First-principles data

[vdW-DF2] TiNiCu [I4mm], +2% uniaxial strain along [110], other dimensions held: density of states within about 0.2 eV of the Fermi energy = 0.543 states/eV per atom, ⟨v_F⟩ = 3.279 10⁵ m/s, E_strain = 4.500 meV/atom, applied uniaxial stress (σ > 0 for tension) = 5.100 GPa
[LDA] Co2Pd2SiGe [No. 156], -0.75% [0001] uniaxial strain: density of states within about 0.2 eV of the Fermi energy = 0.658 states/eV per atom
[RPBE] NaCl-type LaP (remark: doubtful): density of states within about 0.2 eV of the Fermi energy = 0.058 states/eV per atom
[r²SCAN] TiTa2Nb2N5 [No. 160], pressurized to 4 GPa: density of states within about 0.2 eV of the Fermi energy = 0.435 states/eV per atom